Simulation summary

The reaction N-H* + Ta(NtBu)(NMe2)3 → N-Ta(NHtBu)(NMe2)3* (Ta(NtBu)(NMe2)3 = (tert-butylimido)tris(dimethylamido)tantalum) on a-Si₃N₄ with 4.3 NH₂/nm² and 4.3 NH/nm² (1.16 nm² cell, gas at 10 Pa) was studied in transition-state theory on HSE06-D3(BJ)//r²SCAN+rVV10 (remark: r2SCAN+rVV10 missed its lab check on sticking probabilities; crowded by its periodic images; its edge-sharing tetrahedra may be unusually reactive; one patch of a glass that a learned potential made; the product can fall back, so it assumes a further step that takes 1 s; the slab has a lower form; with estimated vibrations), where its log10 of the net rate per site in s⁻¹, ignoring competing reactions (150 °C) equals 0.7, its log10 of the net rate per site in s⁻¹, ignoring competing reactions (250 °C) equals -2.7, its log10 of the net rate per site in s⁻¹, ignoring competing reactions (350 °C) equals -5.1 and its log10 of the net rate per site in s⁻¹, ignoring competing reactions (450 °C) equals -6.8.
The reaction O-H* + SiH3(NSi2H6) → O-SiH2(NSi2H6)* + H2 on methylated amorphous SiO2 (a model of SiOCH), with 2.8 Si-CH3 and 1.4 OH per nm² (1.45 nm² cell, gas at 10 Pa) was studied in transition-state theory on ωB97M-V//r²SCAN+rVV10 (remark: r2SCAN+rVV10 missed its lab check on sticking probabilities; one patch of a glass that a learned potential made; the slab may have a lower form; with estimated vibrations), where its log10 of the net rate per site in s⁻¹, ignoring competing reactions (150 °C) equals -11.6, its log10 of the net rate per site in s⁻¹, ignoring competing reactions (250 °C) equals -9.6, its log10 of the net rate per site in s⁻¹, ignoring competing reactions (350 °C) equals -8.3 and its log10 of the net rate per site in s⁻¹, ignoring competing reactions (450 °C) equals -7.3.
Within transition-state theory on r²SCAN+rVV10, the reaction MoO2Br2 → MoO2Br* + Br* at a full inhibitor layer of bis(dimethylamino)dimethylsilane (bound by SiMe2(NMe2)2 → SiC6H17N2* + ½ H2; 2.0 per nm²), less one molecule per cell, on clean (110) surface of molybdenum (1.54 nm² cell, gas at 10 Pa) (remark: not checked against measurements; an unconfirmed saddle; other bonds change too; the product can fall back, so it assumes a further step that takes 1 s; with estimated vibrations) is found to have a log10 of the net rate per site in s⁻¹, ignoring competing reactions (250 °C) of 3.1, a log10 of the net rate per site in s⁻¹, ignoring competing reactions (400 °C) of 2.5 and a log10 of the net rate per site in s⁻¹, ignoring competing reactions (550 °C) of 2.0.
The reaction [C2H5O]* + MoO2Cl2 → Cl* + [C2H5O]MoO2Cl* at a full inhibitor layer of ethanol (bound by EtOH → C2H5O* + ½ H2; 5.7 per nm²), less one molecule per cell, on clean (0001) surface of ruthenium (1.57 nm² cell, gas at 10 Pa) was studied in transition-state theory on rev-vdW-DF2//r²SCAN+rVV10 (remark: not checked against measurements; the adsorbed precursor is ionized, so this holds only at about one per cell; the product can fall back, so it assumes a further step that takes 1 s; with estimated vibrations), where its log10 of the net rate per site in s⁻¹, ignoring competing reactions (250 °C) equals 4.2, its log10 of the net rate per site in s⁻¹, ignoring competing reactions (400 °C) equals 0.9 and its log10 of the net rate per site in s⁻¹, ignoring competing reactions (550 °C) equals -1.7.
The reaction C4H10N* → C4H8 + NH2* at a full inhibitor layer of butylamine (bound by BuNH2 → C4H10N* + ½ H2; 6.1 per nm²) on bare W(110) (1.48 nm² cell) was studied in transition-state theory on optB88-vdW//r²SCAN+rVV10 (remark: r2SCAN+rVV10 missed its lab check on layers' densities and losses; the loss may only thin the layer; with estimated vibrations), where its log10 of the net rate per site in s⁻¹, ignoring competing reactions (150 °C) equals -9.6, its log10 of the net rate per site in s⁻¹, ignoring competing reactions (250 °C) equals -5.3, its log10 of the net rate per site in s⁻¹, ignoring competing reactions (350 °C) equals -2.4 and its log10 of the net rate per site in s⁻¹, ignoring competing reactions (450 °C) equals -0.2.
The reaction O-H* + Hf(NMe2)4 → O-Hf(NMe2)3* + HNMe2 (Hf(NMe2)4 = tetrakis(dimethylamido)hafnium) at a full inhibitor layer of butylphosphonic acid (bound by BuPO3H2 + OH* → PC4H10O3* + H2O; 3.3 per nm²) on amorphous HfO2 with 6.7 OH per nm² (1.19 nm² cell, gas at 10 Pa) was studied in transition-state theory on r²SCAN+rVV10 (remark: not checked against measurements; from a constrained structure, not a true saddle; one patch of a glass that a learned potential made; with estimated vibrations), where its log10 of the net rate per site in s⁻¹, ignoring competing reactions (150 °C) equals -23.9, its log10 of the net rate per site in s⁻¹, ignoring competing reactions (250 °C) equals -20.8 and its log10 of the net rate per site in s⁻¹, ignoring competing reactions (350 °C) equals -18.6.
The reaction SiMe(NMe2)3 → C7H20N3Si* + H* (by C-H scission; SiMe(NMe2)3 = tris(dimethylamino)(methyl)silane) on bare Cu(111) (0.88 nm² cell, gas at 10 Pa) was studied in transition-state theory on optB88-vdW//r²SCAN+rVV10 (remark: r2SCAN+rVV10 missed its lab check on sticking probabilities; assumes that the H is carried off), where its log10 of the net rate per site in s⁻¹, ignoring competing reactions (150 °C) equals -0.9, its log10 of the net rate per site in s⁻¹, ignoring competing reactions (250 °C) equals -1.1, its log10 of the net rate per site in s⁻¹, ignoring competing reactions (350 °C) equals -1.2 and its log10 of the net rate per site in s⁻¹, ignoring competing reactions (450 °C) equals -1.2.
Within transition-state theory on optB88-vdW//r²SCAN+rVV10, the reaction O-H* + WF6 → O-WF5* + HF on H/O/TiN(111) with a full O layer on the next-layer N sites and an H:O ratio of 1:3, H sitting on O (0.93 nm² cell, gas at 10 Pa) (remark: r2SCAN+rVV10 missed its lab check on sticking probabilities; crowded by its periodic images; the adsorbed molecule is an ion) is found to have a log10 of the net rate per site in s⁻¹, ignoring competing reactions (150 °C) of 1.8, a log10 of the net rate per site in s⁻¹, ignoring competing reactions (250 °C) of 1.5, a log10 of the net rate per site in s⁻¹, ignoring competing reactions (350 °C) of 1.3 and a log10 of the net rate per site in s⁻¹, ignoring competing reactions (450 °C) of 1.1.
The reaction MoCl5 → MoCl4* + Cl* at a full inhibitor layer of 3-hexyne (bound by hexyne + H* → C6H11*; 2.7 per nm²), less one molecule per cell, on amorphous MoO₃ with 4.1 OH/nm² (model of the native oxide on Mo) (1.46 nm² cell, gas at 10 Pa) was studied in transition-state theory on r²SCAN+rVV10 (remark: not checked against measurements; a product has no bond to the surface, and might desorb; one patch of a glass that a learned potential made; the product can fall back, so it assumes a further step that takes 1 s; the top may be a constrained point on the way into the layer; with estimated vibrations), where its log10 of the net rate per site in s⁻¹, ignoring competing reactions (250 °C) equals -0.5, its log10 of the net rate per site in s⁻¹, ignoring competing reactions (400 °C) equals -3.7 and its log10 of the net rate per site in s⁻¹, ignoring competing reactions (550 °C) equals -5.8.
Within transition-state theory on optB88-vdW//r²SCAN+rVV10, the reaction O-H* + Hf(NO3)4 → O-Hf(NO3)3* + HNO3 on OH-terminated amorphous Al₂O₃ (7.2 OH nm⁻²) (1.11 nm² cell, gas at 10 Pa) (remark: r2SCAN+rVV10 missed its lab check on sticking probabilities; includes a surface proton's move; one patch of a glass that a learned potential made; other bonds change too; the slab has a lower form) is found to have a log10 of the net rate per site in s⁻¹, ignoring competing reactions (150 °C) of 1.1, a log10 of the net rate per site in s⁻¹, ignoring competing reactions (250 °C) of 3.6, a log10 of the net rate per site in s⁻¹, ignoring competing reactions (350 °C) of 4.0 and a log10 of the net rate per site in s⁻¹, ignoring competing reactions (450 °C) of 4.0.
The reaction O-H* + Hf(NMe2)4 → O-Hf(NMe2)3* + HNMe2 (Hf(NMe2)4 = tetrakis(dimethylamido)hafnium) at a full inhibitor layer of aniline (bound by aniline + OH* → C6H6N* + H2O; 2.7 per nm²) on amorphous TiO2 with 4.1 OH per nm² (1.46 nm² cell, gas at 10 Pa) was studied in transition-state theory on HSE06-D3(BJ)//r²SCAN+rVV10 (remark: not checked against measurements; a surface atom is drawn up, over an unknown barrier; one patch of a glass that a learned potential made; with estimated vibrations), where its log10 of the net rate per site in s⁻¹, ignoring competing reactions (150 °C) equals -1.0, its log10 of the net rate per site in s⁻¹, ignoring competing reactions (250 °C) equals 2.5 and its log10 of the net rate per site in s⁻¹, ignoring competing reactions (350 °C) equals 2.6.